Task: estimate the PBEsol result for a free-standing 0.61 nm diameter [110] nanowire of Ni (space group Fm-3m) (7 atoms per repeat).
Answer: largest atomic moment, m<sub>max</sub> 0.76 μB and Σμ_i over all atoms in the 7-atom cell 5.32 μB